Q: What does optB88-vdW//rev-vdW-DF2 give for the reaction Si2* → 2 Si* on Mo(321) (remark: the same calculation in rev-vdW-DF2 missed its lab check; an adsorbate's atoms are at most weakly bonded to each other)?
A: The activation barrier from the adsorbed reactant is 0.29 eV.

Q: What does binary-encounter-Bethe (BEB) theory on Hartree-Fock orbitals with an ωB97M-V threshold give for gaseous SeCl(OiPr) (name: chloro(isopropoxo)selenium) (remark: not checked against measurements)?
A: The peak total electron-impact ionization cross section is 15.9 Å² and the electron energy at the peak of the ionization cross section is 75 eV.